DFT results

* InGaZnO₄ with an amorphous structure, Ga atom (bonded to 4 O; 2.97 Å from the defect) at interstitial H (charge +1; as a hydroxyl; nearest metals Ga at 2.4 Å, Zn at 2.5 Å, Zn at 2.7 Å, Zn at 2.8 Å and Ga at 3.0 Å): r2SCAN (remark: not checked against measurements; a learned potential made the glass; without the cell's charged background, about 0.2 eV higher per unit of positive charge; with the core hole its sign may differ) initial-state Ga 1s binding-energy shift (relative to its element's mean in the defect-free film) -0.17 eV, initial-state Ga 1s binding-energy shift (relative to the same atom without the defect) 0.10 eV